Calculated properties

rhombohedral Zr2W3Al (R-3m, No. 166)
functional: LDA+SOC
computed bandgap energy: 0.0 eV